DFT results

Calculations on the 3C-SiC(110) surface (slab thickness 6.2 Å, H-passivated) with PBEsol+D3 yield an ionization energy of 5.18 eV.
Calculations on the rock-salt TiN(001) surface (19.1 Å thick) with PW91 yield a density of states within about 0.2 eV of the Fermi level of 0.419 states/eV per atom.
With PBE0@PBE, we obtain for SnPtS2Se2 [P2/m] a calculated smallest direct gap of 1.676 eV.
Calculations on ordered GaAs0.75P0.25 [P-43m] with DFT-LDA yield a transverse speed of sound in a polycrystal of 3.068 km/s and an elastic Debye temperature of 364.0 K.
With PBE+D3(BJ), we obtain for the ordered Ga0.5Al0.5N(11-20) surface [P3m1] (9.4 Å thick) an ionization energy of 5.82 eV.
With DFT (PBEsol), we obtain for W2ReO9 [Cmmm] a lattice constant a of 7.404 Å, a lattice constant b of 12.72 Å and a lattice constant c of 3.789 Å.
With DFT (PBEsol), we obtain for the VNbO4(100) surface [Imm2] (5.9 Å thick) a mean distance to the nearest neighbour of 1.830 Å, a distance between the film's outermost nuclei of 5.197 Å and a shortest distance between two atoms of 1.793 Å.
Calculations on the ZnTe(10-10) surface [P63mc] (5.0 Å thick) with PBE+D4 yield an ionization energy of 4.11 eV. As measured, ZnTe (F-43m) has an ionisation energy of 5.79 eV.
With HSE03, we obtain for the (100) surface of SrSnN2 [P4/nmm] (6.0 Å film) an ionization energy of 3.98 eV.
With r²SCAN+SOC, we obtain for MoN [P63/mmc] a density of states within about 0.4 eV of the Fermi level of 0.381 states/eV per atom.
With AM05, we obtain for the (100) surface of SnGeO4 [I-4m2] (5.8 Å film) a calculated band gap of 1.18 eV.
With DFT (PBE), we obtain for a 2D sheet of WSSe [Pm] (3-layer) (remark: doubtful) an electron affinity of 3.29 eV.
With DFT (r2SCAN), we obtain for the ordered Sn0.5Si0.5O2(110) surface [C2221] (10.2 Å thick) a surface energy of 0.55 J/m².
With HSE06@PBE, we obtain for the Rb2Se3(110) surface [Cmc21] (18.7 Å thick) a calculated band gap of 1.60 eV.
With DFT (r2SCAN), we obtain for the KAuS(100) surface [Cmcm] (9.4 Å thick) an ionization energy of 4.40 eV.
With MACE-MPA-0 (machine-learned potential), we obtain for a neutral magnesium monovacancy in Sc2MgO4 [Fd-3m] (28-atom simulation cell, with respect to the elemental phases) a formation energy of 7.99 eV.
Calculations on a neutral carbon-on-nitrogen antisite (site 1 of 2) in Ti4CN3 [Cmmm] (32-atom simulation cell, with respect to the elemental phases) with PET-OMAD-S (machine-learned potential) yield a formation energy of 1.96 eV.
Calculations on a neutral silver monovacancy (4-fold site) in LiAg3O2 [Ibam] (24-atom simulation cell, with respect to the elemental phases) with DFT (PBEsol) yield a formation energy of 1.09 eV.
Calculations on a sheet of HfSSe [P3m1] (1 layer) with PBE0@PBE (remark: doubtful: the k-mesh, or the interpolation on it, may be too coarse) yield an ionization energy of 6.52 eV.
Calculations on the (110) surface of RuIr [P4/mmm] (9.5 Å film) with DFT (PBEsol) yield a density of states within about 0.2 eV of the Fermi level of 1.191 states/eV per atom.
With PBE+D3(BJ), we obtain for ordered Al0.5Ga0.5Te0.5Se0.5 [P3m1] a formation energy of -0.43 eV per atom.
With DFT (r2SCAN), we obtain for the (110) surface of Cs2Ga2Br3Cl3 [Fmm2] (7.5 Å film) a calculated smallest direct gap of 3.062 eV.
With DFT (PBE), we obtain for a neutral cadmium monovacancy in CdZrN2 [R-3m] (28-atom simulation cell, with respect to the elemental phases) (remark: doubtful: it includes the strain energy of another functional's geometry) a formation energy of 2.18 eV.
Calculations on a sheet of ZrTeSe with DFT (PBEsol) yield an ionization energy of 5.07 eV.
With DFT (PBE), we obtain for the 2H-CaGe2(11-20) surface (4.0 Å thick) (remark: doubtful: it includes the strain energy of another functional's geometry) a surface energy of 0.72 J/m².
With DFT (r2SCAN), we obtain for the ordered Ga0.5Al0.5(100) surface [C2/m] (9.5 Å thick) a work function of 4.10 eV.
Calculations on a neutral lanthanum monovacancy (13-fold site) in La8Te [P-62m] (Te-rich case, periodic cell with 27 atoms) with DFT (PBEsol) yield a formation energy of 1.16 eV.
Calculations on a neutral nitrogen interstitial in β-tin Si [I41/amd] (32-atom simulation cell, with respect to the elemental phases) with DFT (PBEsol) yield a formation energy of 0.14 eV.
With DFT (r2SCAN), we obtain for the (11-20) surface of Ni2Al5 [R-3m] (5.7 Å film) (remark: doubtful: it includes the strain energy of another functional's geometry) a surface energy of 1.46 J/m².
Calculations on the TiSe(100) surface [Pnma] (12.8 Å thick) with DFT (PBEsol) yield a surface energy of 1.75 J/m².
Calculations on the (0001) surface of CrSi2 [P6422] (8.4 Å film) with DFT (r2SCAN) yield a work function of 4.16 eV. In the lab, CrSi2 (P6222) shows a work function of 3.9 eV (approximate mid-value of reported values).
With r²SCAN+rVV10, we obtain for the NiCoB2(001) surface [P21/m] (16.0 Å thick) a density of states within about 0.2 eV of the Fermi level of 0.453 states/eV per atom.